Computed values

Ir diffusion by exchange with a vacancy in hexagonal TaSi<sub>2</sub> (space group P6<sub>2</sub>22) (substituting for Ta, as a complex with a vacant Ta site) was studied in r2SCAN, where its Bader charge of Ir (at the transition state) equals -1.23 e, its magnetic moment of Ir (at the transition state) equals 0.01 μB, its relaxation volume (at the transition state) equals -0.1 Å³, its shortest Ir-Si distance (at the transition state) equals 2.54 Å and its shortest Ir-Ta distance (at the transition state) equals 3.15 Å.